Computed values

When AgBiO2 (No. 99) is calculated with PBE+D3(BJ), the density is 9.555 g/cm³, the mean distance to the nearest neighbour is 2.289 Å, the lattice constant a is 4.072 Å, the lattice constant c is 3.656 Å and the mean distance from the Bi site to its 4 nearest neighbours is 2.269 Å.

When Sm2CuS4 (I4/mmm) is calculated with GGA-PBEsol, the density is 5.823 g/cm³, the mean distance to the nearest neighbour is 2.459 Å, the lattice constant a is 4.384 Å, the lattice constant c is 14.61 Å and the mean distance from the Sm site to its 9 nearest neighbours is 3.022 Å.

When AuBiBr4 (No. 65) is calculated with PBE+D3(BJ), the density is 6.149 g/cm³, the mean distance to the nearest neighbour is 2.810 Å, the lattice constant a is 9.312 Å, the lattice constant b is 10.20 Å, the lattice constant c is 4.128 Å and the mean distance from the Br site to its first shell of neighbours is 2.827 Å.

When Fe2CoMnB4 (No. 6) is calculated with GGA-PBEsol, the density is 7.172 g/cm³, the mean distance to the nearest neighbour is 1.954 Å, the lattice constant a is 3.960 Å, the lattice constant b is 2.974 Å, the lattice constant c is 5.285 Å and the β of the conventional cell is 90.59 °.